Computed values

Task: estimate the a dielectric-dependent hybrid with spin–orbit coupling result for a β-In0.5Al1.5O3/β-AlGa0.5In0.5O3 heterostructure, strained to β-Ga2O3 (010).
Answer: electron barrier from the first layer into the second -0.765 eV, computed first layer's gap 6.08 eV and computed second layer's gap 5.14 eV

Q: What does HSE06 with spin–orbit coupling give for GaAs/In0.4375Al0.5625As on GaAs(001)?
A: The electron barrier from the first layer into the second is 0.191 eV, the hole barrier from the first layer into the second is 0.174 eV, the computed first layer's gap is 1.30 eV and the computed second layer's gap is 1.67 eV.

Q: What does a dielectric-dependent hybrid with spin–orbit coupling give for a KTaO3/Bi0.5La0.5AlO3 heterostructure, strained to NaTaO3 (001) (remark: this method failed a lab check: barrier for electrons)?
A: The electron barrier from the first layer into the second is 1.14 eV.

Task: estimate the HSE06 with spin–orbit coupling result for In0.125Ga0.875As/Al0.0625Ga0.9375As0.625Sb0.375 on GaAs(001).
Answer: electron barrier from the first layer into the second 0.300 eV, hole barrier from the first layer into the second -0.460 eV, computed first layer's gap 1.09 eV and computed second layer's gap 0.930 eV